Computed values

Task: estimate the DFT-HSE06 result for a Niᵢ center in sapphire (Al₂O₃) (spin-polarized, total moment 0 μB at charge state 0 and 1 μB at charge state -1) (remark: one charge is never the lowest (negative U); from an extrapolated curve; such values missed their lab check).
Answer: reorganization energy in charge state -1, from the optimized geometry of charge state 0 1.51 eV and Huang–Rhys S of the final charge state -1 after a vertical transition at the geometry of charge state 0 35

Q: What does DFT-r2SCAN give for Sb on Hf's site in HfZrO4 (Pc) (net spin 1 μB at charge 0 and 0 μB at charge -1) (remark: one charge is never the lowest (negative U); such values missed their lab check)?
A: The reorganization energy in charge state 0, from the optimized geometry of charge state -1 is 1.03 eV, the Huang–Rhys S of the final charge state 0 after a vertical transition at the geometry of charge state -1 is 22, the effective phonon frequency ħΩ for charge state 0 in the 0/-1 configuration coordinate diagram is 41 meV, the reorganization energy in charge state -1, from the optimized geometry of charge state 0 is 1.08 eV, the Huang–Rhys S of the final charge state -1 after a vertical transition at the geometry of charge state 0 is 23 and the effective phonon frequency ħΩ for charge state -1 in the 0/-1 configuration coordinate diagram is 39 meV.

Q: What does DFT-HSE06 give for the F_O–Hf_Si center in α-quartz SiO₂ (P3₂21, no. 154) (total spin moment of 0 μB in the +1 charge state and 1 μB in the 0 charge state, with a metastable structure in the +1 charge state) (remark: it has rearranged away from the named sites; one charge is never the lowest (negative U); from an extrapolated curve; such values missed their lab check)?
A: The reorganization energy in charge state 0, from the optimized geometry of charge state +1 is 3.56 eV.

Q: What does DFT-r2SCAN give for the As_Si–Hᵢ center in 4H-SiC (Si(h) site, total magnetization 0 μ_B (q = +2) and 1 μ_B (q = +1), metastable structure at q = +1) (remark: a lower electronic state was found; one charge is never the lowest (negative U); the pair isn't bound at some charges; from an extrapolated curve; such values missed their lab check)?
A: The reorganization energy in charge state +1, from the optimized geometry of charge state +2 is 1.27 eV.

Task: estimate the DFT-r2SCAN result for the Ta_Hf–Hᵢ center in monoclinic HfO₂ (spin-polarized, total moment 0 μB at charge state 0 and 1 μB at charge state -1) (remark: such values missed their lab check).
Answer: reorganization energy in charge state 0, from the optimized geometry of charge state -1 0.81 eV, Huang–Rhys S of the final charge state 0 after a vertical transition at the geometry of charge state -1 17, effective phonon frequency ħΩ for charge state 0 in the 0/-1 configuration coordinate diagram 39 meV and effective phonon frequency ħΩ for charge state -1 in the 0/-1 configuration coordinate diagram 37 meV

Q: What does DD-r²SCAN give for the Al_Si–O_N center in beta-Si₃N₄ (N site surrounded by 3 Si atoms averaging 1.73 Å away, m_tot(q = -1) = 1 μB, m_tot(q = -2) = 0 μB) (remark: one charge is never the lowest (negative U); the pair isn't bound at some charges; such values missed their lab check)?
A: The reorganization energy in charge state -1, from the optimized geometry of charge state -2 is 1.32 eV, the Huang–Rhys S of the final charge state -1 after a vertical transition at the geometry of charge state -2 is 26, the effective phonon frequency ħΩ for charge state -1 in the -1/-2 configuration coordinate diagram is 45 meV, the reorganization energy in charge state -2, from the optimized geometry of charge state -1 is 1.38 eV, the Huang–Rhys S of the final charge state -2 after a vertical transition at the geometry of charge state -1 is 26 and the effective phonon frequency ħΩ for charge state -2 in the -1/-2 configuration coordinate diagram is 48 meV.

Q: What does DFT-r2SCAN give for a C_O center in monoclinic ZrO₂ (O site surrounded by 3 Zr atoms averaging 2.09 Å away, m_tot(q = +4) = 0 μB, m_tot(q = +3) = 1 μB) (remark: it has rearranged away from the named sites; such values missed their lab check)?
A: The reorganization energy in charge state +4, from the optimized geometry of charge state +3 is 1.16 eV, the Huang–Rhys S of the final charge state +4 after a vertical transition at the geometry of charge state +3 is 25, the effective phonon frequency ħΩ for charge state +4 in the +4/+3 configuration coordinate diagram is 42 meV, the reorganization energy in charge state +3, from the optimized geometry of charge state +4 is 1.11 eV, the Huang–Rhys S of the final charge state +3 after a vertical transition at the geometry of charge state +4 is 24 and the effective phonon frequency ħΩ for charge state +3 in the +4/+3 configuration coordinate diagram is 39 meV.

Task: estimate the DD-r²SCAN result for the Be_Ga–F_N center in alpha-GaN (spin-polarized, total moment 1 μB at charge state 0 and 0 μB at charge state -1) (remark: one charge is never the lowest (negative U); such values missed their lab check).
Answer: reorganization energy in charge state 0, from the optimized geometry of charge state -1 1.16 eV, Huang–Rhys S of the final charge state 0 after a vertical transition at the geometry of charge state -1 45, effective phonon frequency ħΩ for charge state 0 in the 0/-1 configuration coordinate diagram 24 meV, reorganization energy in charge state -1, from the optimized geometry of charge state 0 1.04 eV, Huang–Rhys S of the final charge state -1 after a vertical transition at the geometry of charge state 0 32 and effective phonon frequency ħΩ for charge state -1 in the 0/-1 configuration coordinate diagram 29 meV

Q: What does HISS give for an As_O center in wurtzite ZnO (P6₃mc, no. 186) (spin-polarized, total moment 1 μB at charge state +4 and 0 μB at charge state +3) (remark: it has rearranged away from the named sites; one charge is never the lowest (negative U); the same atoms are lower as another defect; an unsure charge correction; such values missed their lab check)?
A: The reorganization energy in charge state +4, from the optimized geometry of charge state +3 is 0.98 eV, the Huang–Rhys S of the final charge state +4 after a vertical transition at the geometry of charge state +3 is 38, the effective phonon frequency ħΩ for charge state +4 in the +4/+3 configuration coordinate diagram is 22 meV, the reorganization energy in charge state +3, from the optimized geometry of charge state +4 is 1.07 eV, the Huang–Rhys S of the final charge state +3 after a vertical transition at the geometry of charge state +4 is 38 and the effective phonon frequency ħΩ for charge state +3 in the +4/+3 configuration coordinate diagram is 25 meV.

Task: estimate the DFT-HSE06 result for the Li_Zn–Sn_In center in InGaZnO₄ (P2/m, no. 10) (cations ordered, In site, first shell of 6 O with mean distance 2.19 Å, m_tot = 1 μB at q = +1 and 0 μB at q = 0, metastable (not lowest-energy) state at q = +1) (remark: the pair isn't bound at some charges; from an extrapolated curve; such values missed their lab check).
Answer: reorganization energy in charge state +1, from the optimized geometry of charge state 0 0.88 eV and Huang–Rhys S of the final charge state +1 after a vertical transition at the geometry of charge state 0 26

Q: What does HISS give for the Sn_Si–Nᵢ center in diamond cubic Si (Fd3̄m, no. 227) (total spin moment of 1 μB in the 0 charge state and 0 μB in the -1 charge state, with a metastable structure in the 0 charge state) (remark: such values missed their lab check)?
A: The reorganization energy in charge state 0, from the optimized geometry of charge state -1 is 0.28 eV, the Huang–Rhys S of the final charge state 0 after a vertical transition at the geometry of charge state -1 is 14, the effective phonon frequency ħΩ for charge state 0 in the 0/-1 configuration coordinate diagram is 20 meV, the reorganization energy in charge state -1, from the optimized geometry of charge state 0 is 0.20 eV, the Huang–Rhys S of the final charge state -1 after a vertical transition at the geometry of charge state 0 is 10 and the effective phonon frequency ħΩ for charge state -1 in the 0/-1 configuration coordinate diagram is 20 meV.

Task: estimate the DFT-r2SCAN result for an Ag_Al center in 2H-AlN (spin-polarized, total moment 2 μB at charge state 0 and 1 μB at charge state -1) (remark: such values missed their lab check).
Answer: reorganization energy in charge state 0, from the optimized geometry of charge state -1 0.46 eV, Huang–Rhys S of the final charge state 0 after a vertical transition at the geometry of charge state -1 7.7, effective phonon frequency ħΩ for charge state 0 in the 0/-1 configuration coordinate diagram 44 meV, reorganization energy in charge state -1, from the optimized geometry of charge state 0 0.49 eV, Huang–Rhys S of the final charge state -1 after a vertical transition at the geometry of charge state 0 8.0 and effective phonon frequency ħΩ for charge state -1 in the 0/-1 configuration coordinate diagram 47 meV

Q: What does DFT-r2SCAN give for a Tc_In center in bixbyite In₂O₃ (In site surrounded by 6 O atoms averaging 2.19 Å away, m_tot(q = +2) = 2 μB, m_tot(q = +1) = 3 μB, q = +1 not in its ground-state configuration) (remark: from an extrapolated curve; such values missed their lab check)?
A: The reorganization energy in charge state +1, from the optimized geometry of charge state +2 is 1.00 eV and the Huang–Rhys S of the final charge state +1 after a vertical transition at the geometry of charge state +2 is 24.

Q: What does DFT-r2SCAN give for a Re-for-Sn substitution in rutile SnO2 (P4_2/mnm, tetragonal) (net spin 0 μB at charge +3 and 1 μB at charge +2) (remark: one charge would lose its carrier to a band; such values missed their lab check)?
A: The reorganization energy in charge state +3, from the optimized geometry of charge state +2 is 0.75 eV, the Huang–Rhys S of the final charge state +3 after a vertical transition at the geometry of charge state +2 is 18, the effective phonon frequency ħΩ for charge state +3 in the +3/+2 configuration coordinate diagram is 32 meV, the reorganization energy in charge state +2, from the optimized geometry of charge state +3 is 0.80 eV, the Huang–Rhys S of the final charge state +2 after a vertical transition at the geometry of charge state +3 is 19 and the effective phonon frequency ħΩ for charge state +2 in the +3/+2 configuration coordinate diagram is 33 meV.

Q: What does DD-r²SCAN give for C on La's site in hexagonal La2O3 (P-3m1) (net spin 1 μB at charge -4 and 0 μB at charge -5) (remark: the same atoms are lower as another defect; an unsure charge correction; such values missed their lab check)?
A: The reorganization energy in charge state -4, from the optimized geometry of charge state -5 is 1.05 eV, the Huang–Rhys S of the final charge state -4 after a vertical transition at the geometry of charge state -5 is 49, the effective phonon frequency ħΩ for charge state -4 in the -4/-5 configuration coordinate diagram is 17 meV, the reorganization energy in charge state -5, from the optimized geometry of charge state -4 is 1.01 eV, the Huang–Rhys S of the final charge state -5 after a vertical transition at the geometry of charge state -4 is 36 and the effective phonon frequency ħΩ for charge state -5 in the -4/-5 configuration coordinate diagram is 22 meV.

Task: estimate the DFT-HSE06 result for a C_N center in hexagonal BN (spin-polarized, total moment 1 μB at charge state 0 and 0 μB at charge state -1) (remark: such values missed their lab check).
Answer: reorganization energy in charge state 0, from the optimized geometry of charge state -1 0.42 eV, Huang–Rhys S of the final charge state 0 after a vertical transition at the geometry of charge state -1 3.4, effective phonon frequency ħΩ for charge state 0 in the 0/-1 configuration coordinate diagram 108 meV, reorganization energy in charge state -1, from the optimized geometry of charge state 0 0.42 eV, Huang–Rhys S of the final charge state -1 after a vertical transition at the geometry of charge state 0 3.3 and effective phonon frequency ħΩ for charge state -1 in the 0/-1 configuration coordinate diagram 111 meV